Relaxed structures from a DFT study of interstitial Zn near the interface of amorphous HfO2 on amorphous In3GaZn2O8

They can include metastable forms and reference structures, such as a clean host or a free molecule. Learned potentials proposed many of the starting structures, and made any amorphous part.

A periodic cell (Ga10Hf40In30O160Zn21), relaxed in r2SCAN:
261
Lattice="11 0 0 0 11 0 0 0 26.6804" pbc="T T T"
O 4.338 5.69 0.273
In 1.722 9.304 0.266
Zn 7.126 6.819 0.363
O 5.052 10.963 0.453
Ga 0.8 4.075 0.732
O 3.441 8.226 0.656
In 9.6 1.832 0.937
O 10.496 5.434 0.876
Zn 4.977 1.808 1.099
O 0.326 7.839 1.157
O 7.034 5.08 1.269
O 7.496 9.713 1.474
O 8.681 7.319 1.636
In 9.749 9.437 1.749
O 0.504 2.652 1.917
O 1.932 5.047 1.949
In 4.698 9.525 1.926
O 0.769 10.239 1.911
In 3.673 6.474 2.049
In 1.753 1.019 2.345
In 8.851 5.247 2.339
Zn 7.253 0.426 2.369
O 3.521 2.167 2.436
Ga 0.739 6.458 2.389
O 9.272 0.411 2.484
O 6.332 2.208 2.547
Zn 5.919 4.078 2.465
Zn 7.194 8.2 2.662
O 9.069 3.192 2.756
O 5.303 7.662 2.823
O 3.114 10.431 3.042
O 2.143 7.332 3.238
Zn 3 3.822 3.331
O 4.593 5.021 3.435
O 5.801 10.618 3.517
O 10.537 5.844 3.646
Zn 4.358 0.902 3.82
In 1.579 9.199 3.831
O 10.316 9.053 3.878
Zn 7.719 2.449 3.996
In 10.928 3.468 4.001
O 7.865 5.643 4.225
O 0.665 1.326 4.264
In 9.946 0.09 4.562
O 7.345 8.167 4.618
In 5.666 6.534 4.701
In 9.352 7.323 4.742
O 7.994 0.694 4.944
O 1.839 3.873 4.854
O 3.529 1.364 5.449
In 6.635 9.946 5.381
O 7.016 3.109 5.698
O 9.749 3.709 5.675
O 3.818 6.867 5.775
Ga 8.049 4.676 5.866
O 1.871 9.116 5.891
In 1.559 1.379 6.23
In 2.573 5.223 6.28
O 6.31 5.533 6.377
O 4.752 9.683 6.398
O 10.736 0.109 6.542
O 9.835 8.048 6.603
Ga 3.402 8.41 6.678
Ga 4.244 0.419 6.872
Zn 5.469 3.563 6.894
In 7.629 1.44 6.977
Zn 0.317 9.228 7.026
O 7.5 10.35 7.23
O 5.564 1.548 7.431
O 3.797 4.185 7.543
O 8.774 5.388 7.458
O 0.955 5.603 7.469
In 10.519 4.038 7.707
O 2.707 0.386 7.85
O 0.849 2.367 7.956
Ga 9.102 7.125 7.978
O 9.065 2.345 8.115
Zn 6.436 6.037 8.197
O 2.986 8.093 8.492
In 10.333 0.61 8.585
O 6.344 4.05 8.798
O 7.503 7.609 8.783
O 0.535 9.773 8.916
Zn 1.377 6.708 9.018
In 7.032 9.73 9.14
O 10.369 7.051 9.307
Zn 5.405 1.32 9.437
Zn 2.094 2.083 9.412
In 2.645 9.98 9.479
In 4.341 4.451 9.591
O 4.91 10.4 9.621
O 7.274 1.152 9.728
In 8.009 3.351 9.791
O 10.019 4.277 9.83
O 5.322 6.39 9.793
O 9.083 10.045 9.759
O 3.987 2.45 9.922
O 2.66 5.65 10.199
Ga 10.518 8.806 10.304
O 10.441 1.25 10.535
In 3.726 7.388 10.655
O 2.29 0.548 10.76
Ga 9.771 5.941 10.816
O 1.273 7.9 10.772
In 6.975 7.092 11.067
O 1.642 3.034 11.206
O 7.975 5.285 11.189
O 6.584 9.116 11.172
In 8.558 0.577 11.276
O 9.139 7.69 11.365
In 10.603 3.078 11.637
O 3.461 9.175 11.612
Ga 5.091 10.145 11.597
O 8.484 2.705 11.798
Zn 0.754 0.402 11.871
In 3.554 1.965 11.97
O 4.04 4.103 12.097
In 2.036 4.876 12.09
O 10.825 9.704 12.099
O 5.417 0.911 12.248
O 10.857 5.276 12.199
O 5.237 6.84 12.479
In 1.37 8.356 12.812
Zn 8.087 4.26 12.924
O 8.055 10.69 13.046
In 9.128 8.807 13.14
O 10.794 1.52 13.168
Ga 4.979 5.173 13.22
O 2.266 6.5 13.453
O 2.594 1.002 13.582
O 5.177 9.867 13.668
O 6.403 4.176 13.762
O 1.215 3.92 13.95
O 10.685 7.578 13.954
O 7.667 7.667 14.013
Zn 5.809 8.042 13.954
Hf 6.357 0.423 14.2
O 9.25 4.656 14.415
Hf 0.068 5.658 14.396
Zn 3.37 10.382 14.354
Zn 9.773 0.733 14.694
Hf 1.173 2.059 14.686
O 2.245 8.785 14.729
O 4.331 5.321 14.982
O 5.217 1.959 15.061
O 8.072 0.435 15.396
Hf 3.121 6.962 15.382
O 0.471 10.954 15.382
Zn 8.307 6.715 15.513
O 10.425 2.434 15.684
Hf 5.835 3.921 15.723
O 4.883 7.986 15.669
O 1.525 5.845 15.957
O 2.476 2.413 16.21
O 5.833 10.773 16.155
O 7.502 2.824 16.345
O 10.024 5.99 16.279
O 3.108 10.757 16.305
Hf 9.267 3.902 16.411
O 6.979 5.458 16.363
Hf 1.36 9.747 16.638
Hf 4.346 1.244 16.811
O 7.648 7.959 17.013
Hf 5.817 8.948 17.176
Hf 7.798 0.942 17.307
O 4.692 3.438 17.322
O 2.526 7.836 17.331
O 10.816 8.312 17.367
O 0.122 4.112 17.614
O 9.495 10.69 17.637
Hf 0.632 6.44 17.695
Hf 2.005 3.33 17.895
O 8.615 4.638 18.223
O 5.944 1.291 18.28
O 9.237 2.071 18.255
Hf 7.077 6.028 18.325
Hf 9.041 8.819 18.301
O 5.311 7.391 18.404
O 4.504 9.897 18.533
O 7.237 10.044 18.502
O 1.307 10.657 18.469
O 3.369 1.908 18.652
O 2.198 5.172 18.743
O 0.899 2.122 19.1
Hf 10.495 0.552 19.209
Hf 3.574 8.142 19.286
Hf 5.242 3.013 19.391
Hf 10.044 3.659 19.424
O 5.984 4.842 19.364
O 10.675 5.855 19.517
O 8.364 7.186 19.455
O 1.451 7.696 19.72
Hf 2.524 0.654 20.042
O 10.01 9.476 19.986
Hf 5.935 10.716 20.026
O 6.839 2.437 20.452
Hf 1.528 5.753 20.63
O 3.62 6.627 20.645
O 4.536 1.048 20.691
O 9.837 1.914 20.687
O 2.749 9.674 20.697
O 8.741 4.498 20.758
O 5.171 9.072 20.94
O 0.664 0.161 20.985
O 0.494 3.969 21.031
O 4.276 3.686 21.095
Hf 9.303 6.349 21.116
Hf 0.718 9.065 21.16
O 7.39 10.713 21.365
O 2.312 1.908 21.672
O 0.111 6.952 21.887
Hf 7.486 3.454 21.951
O 8.011 7.614 22.034
Hf 0.329 2.108 22.054
Hf 4.421 5.483 22.137
O 6.428 5.183 22.359
O 2.288 5.609 22.513
Hf 3.945 9.11 22.545
Hf 4.147 2.151 22.6
Hf 8.228 9.52 22.612
O 1.985 8.542 22.794
O 10.243 9.362 22.773
O 4.175 0.028 23.058
O 8.869 5.406 23.125
O 6.207 2.327 23.207
O 8.952 2.581 23.187
O 4.852 7.31 23.26
O 4.09 4.071 23.59
O 0.601 0.647 23.703
Hf 7.256 6.597 23.741
O 0.486 3.215 23.786
Hf 1.354 6.853 23.762
O 7.286 8.66 24.226
O 8.654 10.892 24.206
O 3.221 1.869 24.502
Hf 9.79 4.127 24.461
Hf 7.57 1.643 24.588
Hf 10.53 10.215 24.665
O 3.826 9.171 24.78
O 6.162 0.161 24.862
O 10.927 5.885 24.856
O 2.804 6.272 25.012
O 5.858 5.801 25.053
Hf 4.132 0.116 25.177
O 0.6 8.449 25.231
Hf 1.195 1.821 25.28
O 8.066 3.474 25.366
Hf 3.776 4.276 25.543
O 8.385 6.44 25.531
Hf 4.473 7.353 25.528
Hf 7.288 9.903 26.053
O 10.822 0.527 26.189
O 10.584 3.106 26.166
Zn 6.619 4.326 26.208
O 9.301 9.135 26.201
O 2.37 0.232 26.294
O 5.164 3.027 26.302
O 2.12 3.485 26.261
Hf 10.129 7.115 26.283
O 6.034 8.299 26.542
O 7.932 0.957 26.568

A periodic cell (Ga10Hf40In30O160Zn21, charge +1, net moment 1 μB), relaxed in r2SCAN:
261
Lattice="11 0 0 0 11 0 0 0 26.6804" pbc="T T T"
O 4.343 5.707 0.29
In 1.715 9.313 0.257
Zn 7.125 6.824 0.362
O 5.083 10.97 0.465
Ga 0.799 4.088 0.733
O 3.43 8.239 0.67
In 9.597 1.844 0.937
O 10.494 5.444 0.889
Zn 4.985 1.813 1.112
O 0.315 7.854 1.164
O 7.046 5.088 1.27
O 7.495 9.72 1.488
O 8.672 7.327 1.66
In 9.727 9.446 1.737
O 0.515 2.663 1.929
O 1.93 5.063 1.942
In 4.701 9.528 1.918
O 0.748 10.247 1.91
In 3.659 6.492 2.058
Zn 7.237 0.448 2.346
In 1.77 1.023 2.273
Zn 5.907 4.093 2.439
In 8.852 5.25 2.352
Ga 0.725 6.461 2.387
O 9.262 0.424 2.481
O 3.533 2.166 2.451
O 6.358 2.237 2.535
Zn 7.177 8.198 2.656
O 9.081 3.198 2.767
O 5.29 7.674 2.841
O 3.103 10.435 3.005
O 2.122 7.345 3.237
Zn 3.005 3.831 3.308
O 4.599 5.031 3.428
O 5.784 10.641 3.508
O 10.521 5.874 3.651
In 1.538 9.221 3.763
Zn 4.306 0.874 3.851
O 10.276 9.068 3.868
Zn 7.712 2.471 4.005
In 10.944 3.44 4.007
O 7.867 5.653 4.244
O 0.679 1.291 4.254
In 9.923 0.109 4.54
O 7.337 8.184 4.61
In 5.659 6.538 4.705
In 9.332 7.331 4.732
O 1.837 3.933 4.804
O 7.974 0.707 4.941
In 6.616 9.962 5.361
O 3.5 1.335 5.486
O 7.008 3.124 5.713
O 9.746 3.682 5.659
O 3.78 6.889 5.701
O 1.833 9.239 5.808
Ga 8.05 4.679 5.884
In 1.537 1.215 6.244
In 2.565 5.237 6.264
O 6.319 5.578 6.392
O 4.736 9.684 6.354
O 10.672 0.067 6.521
O 9.84 7.995 6.6
Ga 3.343 8.444 6.584
Ga 4.237 0.398 6.915
Zn 5.47 3.571 6.918
In 7.615 1.434 6.986
Zn 0.308 9.193 7.016
O 7.474 10.341 7.213
O 5.552 1.551 7.426
O 3.809 4.238 7.534
O 8.802 5.342 7.466
O 0.962 5.565 7.48
In 10.546 3.995 7.694
O 2.706 0.305 7.895
O 0.847 2.293 7.934
Ga 9.12 7.072 7.988
O 9.068 2.337 8.099
Zn 6.339 6.071 8.221
O 2.861 8.084 8.328
In 10.309 0.589 8.577
O 6.319 4.084 8.808
O 7.51 7.573 8.778
O 0.492 9.772 8.885
Zn 1.449 6.732 8.996
In 7.015 9.69 9.119
O 10.404 7.035 9.31
Zn 5.401 1.308 9.442
Zn 2.114 1.965 9.377
In 2.629 9.819 9.536
In 4.299 4.465 9.598
O 4.949 10.378 9.605
O 7.275 1.19 9.699
O 9.048 10.034 9.743
In 7.999 3.364 9.771
O 10.028 4.255 9.818
O 3.976 2.444 9.897
O 5.261 6.426 9.854
O 2.628 5.655 10.247
Ga 10.504 8.808 10.283
O 10.426 1.212 10.529
O 2.303 0.473 10.749
O 1.328 8.022 10.733
Ga 9.788 5.919 10.805
In 6.996 7.077 11.037
In 3.733 7.226 11.087
O 1.645 2.976 11.205
O 7.99 5.268 11.18
O 6.634 9.107 11.189
In 8.523 0.567 11.257
O 9.156 7.671 11.355
In 10.595 3.043 11.598
O 3.524 9.174 11.632
Ga 5.135 10.136 11.581
O 8.48 2.693 11.778
Zn 0.757 0.394 11.858
In 3.555 1.928 11.944
O 4.052 4.088 12.086
In 2.022 4.806 12.123
O 10.8 9.704 12.099
O 5.431 0.9 12.236
O 10.858 5.25 12.2
O 5.364 6.786 12.549
In 1.341 8.362 12.809
Zn 8.056 4.222 12.911
In 9.126 8.806 13.124
O 8.066 10.705 13.051
O 10.814 1.524 13.161
O 2.567 6.6 13.224
Ga 4.982 5.117 13.256
O 2.606 0.999 13.579
O 5.206 9.864 13.688
O 6.396 4.112 13.792
O 10.706 7.52 13.904
O 1.231 3.946 13.975
Zn 5.863 8.055 13.993
O 7.712 7.691 14.066
Hf 6.366 0.427 14.213
Zn 3.381 10.371 14.337
O 9.192 4.616 14.427
Hf 10.976 5.604 14.394
Zn 9.776 0.736 14.675
Hf 1.182 2.047 14.689
O 2.233 8.778 14.708
O 4.317 5.296 15
O 5.203 1.939 15.087
Hf 3.146 6.982 15.345
O 8.084 0.439 15.401
O 0.482 10.961 15.383
Zn 8.286 6.704 15.558
O 10.431 2.441 15.668
O 4.896 7.981 15.683
Hf 5.821 3.9 15.758
O 1.493 5.924 15.856
O 2.472 2.385 16.224
O 5.861 10.768 16.181
O 9.999 5.959 16.281
O 3.123 10.723 16.297
O 7.483 2.807 16.375
Hf 9.25 3.869 16.438
O 6.955 5.448 16.388
Hf 1.363 9.742 16.642
Hf 4.346 1.211 16.834
O 7.646 7.948 17.041
Hf 5.825 8.945 17.202
Hf 7.797 0.922 17.316
O 4.665 3.427 17.348
O 2.535 7.828 17.319
O 10.817 8.295 17.362
O 0.145 4.115 17.602
O 9.498 10.68 17.648
Hf 0.645 6.423 17.664
Hf 2.028 3.317 17.906
O 9.256 2.075 18.236
O 8.617 4.633 18.241
O 5.948 1.281 18.301
Hf 7.07 6.021 18.348
Hf 9.053 8.807 18.315
O 5.311 7.386 18.423
O 4.505 9.898 18.548
O 7.244 10.034 18.522
O 1.314 10.651 18.472
O 3.373 1.882 18.666
O 2.203 5.183 18.721
O 0.907 2.121 19.107
Hf 10.504 0.552 19.21
Hf 3.567 8.138 19.284
Hf 5.241 2.999 19.41
Hf 10.059 3.662 19.426
O 5.985 4.829 19.386
O 10.683 5.858 19.511
O 8.362 7.181 19.473
O 1.458 7.702 19.722
O 10.019 9.469 19.993
Hf 5.947 10.721 20.046
Hf 2.53 0.644 20.061
O 6.844 2.429 20.465
Hf 1.533 5.758 20.621
O 3.621 6.624 20.646
O 4.541 1.05 20.713
O 9.844 1.917 20.683
O 2.756 9.669 20.711
O 8.759 4.494 20.773
O 0.665 0.16 20.993
O 0.508 3.97 21.031
O 5.185 9.084 20.969
O 4.273 3.684 21.109
Hf 9.309 6.35 21.119
Hf 0.721 9.062 21.167
O 7.408 10.726 21.377
O 2.314 1.904 21.687
O 0.116 6.955 21.889
Hf 7.486 3.46 21.954
O 8.017 7.614 22.049
Hf 0.333 2.111 22.055
Hf 4.418 5.483 22.143
O 6.426 5.19 22.368
O 2.287 5.61 22.515
Hf 4.147 2.154 22.616
Hf 3.945 9.118 22.556
Hf 8.222 9.521 22.624
O 1.983 8.545 22.808
O 10.238 9.364 22.785
O 4.173 0.034 23.081
O 8.868 5.407 23.137
O 6.207 2.338 23.221
O 8.949 2.585 23.195
O 4.838 7.316 23.279
O 4.088 4.075 23.605
O 0.607 0.647 23.717
Hf 7.255 6.6 23.746
O 0.483 3.215 23.795
Hf 1.358 6.851 23.76
O 7.27 8.664 24.241
O 8.646 10.893 24.222
O 3.214 1.868 24.52
Hf 9.788 4.131 24.464
Hf 7.569 1.651 24.592
Hf 10.524 10.222 24.667
O 3.806 9.185 24.809
O 6.155 0.173 24.871
O 10.929 5.89 24.864
O 2.802 6.277 25.027
O 5.859 5.81 25.067
Hf 4.132 0.126 25.197
O 0.598 8.46 25.24
Hf 1.195 1.832 25.286
O 8.076 3.472 25.387
O 8.386 6.447 25.54
Hf 4.469 7.362 25.535
Hf 3.776 4.292 25.556
Hf 7.278 9.911 26.059
O 10.832 0.53 26.202
O 10.586 3.114 26.18
Zn 6.624 4.332 26.206
O 9.294 9.141 26.213
O 5.16 3.045 26.327
O 2.122 3.492 26.272
Hf 10.131 7.121 26.285
O 2.389 0.272 26.377
O 7.93 0.961 26.583
O 6.023 8.309 26.571

A periodic cell (Ga10Hf40In30O160Zn21, charge +2), relaxed in r2SCAN:
261
Lattice="11 0 0 0 11 0 0 0 26.6804" pbc="T T T"
O 7.931 1.228 0.021
Zn 6.71 6.215 0.061
In 1.717 9.335 0.245
Zn 7.089 3.121 0.338
O 4.526 5.751 0.368
O 5.125 10.931 0.524
Ga 0.907 4.113 0.693
O 3.429 8.261 0.699
O 10.568 5.437 0.924
In 9.778 1.802 0.986
Zn 4.853 1.741 1.198
O 0.335 7.862 1.166
O 7.138 4.835 1.324
O 7.507 9.689 1.476
O 8.771 7.3 1.699
In 9.724 9.401 1.764
O 0.635 2.678 1.919
O 1.992 5.08 1.949
O 0.745 10.244 1.925
In 4.702 9.521 1.967
In 3.656 6.514 2.066
In 1.844 0.992 2.163
Zn 7.244 0.44 2.254
O 6.488 2.312 2.363
In 8.914 5.242 2.357
Ga 0.732 6.459 2.382
Zn 7.143 8.012 2.429
O 9.271 0.395 2.481
O 3.563 2.16 2.57
Zn 5.912 4.137 2.634
O 9.184 3.177 2.788
O 5.28 7.674 2.862
O 3.104 10.424 3.036
Zn 3.001 3.852 3.328
O 2.119 7.346 3.256
O 4.585 5.069 3.512
O 5.788 10.717 3.493
O 10.549 5.883 3.678
In 1.517 9.219 3.751
O 10.284 9.077 3.888
Zn 4.25 0.807 3.961
Zn 7.777 2.445 3.971
In 10.994 3.414 4.028
O 7.874 5.632 4.228
O 0.707 1.274 4.251
In 9.943 0.121 4.527
O 7.332 8.19 4.501
In 5.672 6.599 4.742
In 9.303 7.335 4.687
O 1.847 3.973 4.816
O 7.994 0.705 4.924
In 6.638 9.957 5.303
O 3.499 1.361 5.566
O 9.748 3.639 5.647
O 6.998 3.115 5.653
O 3.782 6.928 5.701
O 1.816 9.292 5.794
Ga 8.059 4.657 5.866
In 1.536 1.129 6.263
In 2.58 5.268 6.278
O 4.737 9.705 6.295
O 6.34 5.585 6.383
O 10.643 0.044 6.514
O 9.824 7.964 6.564
Ga 3.329 8.487 6.57
Zn 5.479 3.561 6.913
Ga 4.26 0.39 6.973
In 7.619 1.425 6.965
Zn 0.281 9.166 7.006
O 7.456 10.328 7.172
O 5.573 1.561 7.433
O 8.817 5.314 7.441
O 3.838 4.272 7.527
O 0.965 5.548 7.481
In 10.556 3.97 7.686
O 2.708 0.252 7.909
O 0.847 2.255 7.925
Ga 9.119 7.045 7.967
O 9.069 2.322 8.076
Zn 6.334 6.055 8.224
O 2.833 8.084 8.292
In 10.297 0.576 8.579
O 6.325 4.073 8.795
O 7.511 7.559 8.75
O 0.471 9.756 8.864
Zn 1.446 6.723 9.001
In 7.015 9.675 9.094
O 10.396 7.022 9.293
Zn 2.099 1.944 9.385
Zn 5.42 1.315 9.471
In 4.3 4.455 9.604
In 2.605 9.782 9.554
O 4.972 10.378 9.566
O 7.292 1.188 9.688
O 9.037 10.027 9.725
In 8.005 3.353 9.764
O 10.029 4.237 9.802
O 3.969 2.432 9.881
O 5.261 6.413 9.857
O 2.626 5.651 10.243
Ga 10.487 8.797 10.272
O 10.423 1.201 10.527
O 2.294 0.455 10.747
O 1.317 8.029 10.716
Ga 9.785 5.905 10.792
In 6.998 7.067 11.035
In 3.743 7.193 11.126
O 1.641 2.964 11.195
O 7.99 5.255 11.166
O 6.637 9.096 11.168
In 8.52 0.557 11.259
O 9.153 7.66 11.343
In 10.591 3.031 11.603
O 3.537 9.161 11.586
Ga 5.143 10.126 11.561
O 8.477 2.685 11.771
Zn 0.754 0.383 11.867
In 3.548 1.917 11.939
O 4.053 4.082 12.071
In 2.016 4.792 12.118
O 10.786 9.695 12.087
O 5.427 0.892 12.209
O 10.854 5.237 12.186
O 5.381 6.772 12.554
In 1.324 8.346 12.802
Zn 8.045 4.21 12.906
O 8.054 10.694 13.047
In 9.118 8.796 13.119
O 10.803 1.511 13.161
O 2.582 6.6 13.19
Ga 4.979 5.103 13.257
O 2.595 0.989 13.571
O 5.196 9.858 13.672
O 6.389 4.093 13.792
O 10.697 7.503 13.89
O 1.222 3.933 13.963
Zn 5.86 8.054 13.997
O 7.709 7.686 14.066
Hf 6.355 0.42 14.213
Zn 3.372 10.363 14.336
O 9.184 4.598 14.42
Hf 10.962 5.588 14.39
Zn 9.768 0.727 14.685
Hf 1.174 2.035 14.691
O 2.226 8.768 14.692
O 4.307 5.293 14.994
O 5.191 1.93 15.085
Hf 3.138 6.982 15.348
O 8.07 0.437 15.399
O 0.473 10.95 15.385
Zn 8.277 6.704 15.565
O 10.426 2.435 15.669
O 4.888 7.979 15.682
Hf 5.81 3.896 15.761
O 1.483 5.917 15.843
O 2.463 2.379 16.222
O 5.85 10.76 16.178
O 9.99 5.952 16.272
O 3.11 10.715 16.294
O 7.47 2.802 16.38
Hf 9.239 3.861 16.436
O 6.945 5.444 16.389
Hf 1.355 9.735 16.653
Hf 4.332 1.206 16.832
O 7.635 7.943 17.049
Hf 5.812 8.94 17.204
Hf 7.782 0.919 17.317
O 4.653 3.422 17.349
O 2.518 7.82 17.312
O 10.806 8.288 17.373
O 0.135 4.115 17.599
Hf 0.641 6.417 17.658
O 9.479 10.677 17.655
Hf 2.018 3.318 17.903
O 9.245 2.077 18.233
O 8.617 4.639 18.237
O 5.93 1.274 18.305
Hf 9.042 8.803 18.324
Hf 7.064 6.017 18.351
O 5.3 7.379 18.427
O 4.489 9.896 18.543
O 7.227 10.031 18.533
O 1.292 10.657 18.476
O 3.358 1.885 18.669
O 2.185 5.18 18.726
O 0.894 2.127 19.116
Hf 10.483 0.555 19.214
Hf 3.58 8.132 19.317
Hf 5.224 2.996 19.411
Hf 10.053 3.668 19.422
O 5.988 4.812 19.383
O 10.681 5.866 19.517
O 8.345 7.182 19.488
O 1.469 7.709 19.747
O 10.004 9.467 20.004
Hf 5.92 10.712 20.04
Hf 2.497 0.658 20.059
O 6.825 2.407 20.469
Hf 1.53 5.764 20.638
O 3.612 6.581 20.648
O 4.514 1.04 20.715
O 9.82 1.929 20.683
O 2.722 9.692 20.735
O 8.744 4.499 20.765
O 5.118 9.057 20.932
O 0.634 0.172 21.002
O 0.495 3.973 21.041
O 4.272 3.688 21.127
Hf 9.31 6.351 21.118
Hf 0.702 9.063 21.181
O 7.352 10.68 21.415
O 2.299 1.902 21.703
Hf 7.479 3.456 21.936
O 0.11 6.962 21.904
Hf 0.308 2.124 22.056
O 8.013 7.596 22.087
Hf 4.395 5.485 22.181
O 6.415 5.189 22.373
Hf 3.899 9.167 22.542
Hf 4.139 2.142 22.609
O 2.276 5.611 22.554
Hf 8.201 9.501 22.658
O 1.95 8.563 22.839
O 10.215 9.381 22.804
O 4.266 0.043 23.118
O 8.883 5.389 23.127
O 6.215 2.307 23.214
O 8.949 2.577 23.189
O 4.707 7.385 23.267
O 4.099 4.048 23.638
O 0.614 0.662 23.738
O 0.466 3.228 23.804
Hf 7.273 6.536 23.762
Hf 1.361 6.851 23.806
O 7.233 8.616 24.264
O 8.632 10.874 24.284
O 3.193 1.816 24.498
Hf 9.761 4.146 24.494
Hf 7.579 1.657 24.554
Hf 10.535 10.233 24.671
O 10.903 5.916 24.893
O 3.733 9.266 24.871
O 6.195 0.162 24.97
O 5.736 5.843 24.977
O 2.796 6.306 25.123
Hf 4.171 0.176 25.246
Hf 1.233 1.899 25.264
O 8.028 3.505 25.348
O 0.592 8.489 25.266
Hf 4.42 7.444 25.495
Hf 4.02 4.321 25.602
O 8.354 6.381 25.571
Hf 7.242 9.759 26.061
O 10.892 0.539 26.217
O 10.645 3.147 26.201
O 2.252 3.56 26.233
O 9.286 9.138 26.23
Hf 10.07 7.112 26.336
O 5.21 2.899 26.373
O 2.461 0.375 26.557
O 6.062 8.175 26.599
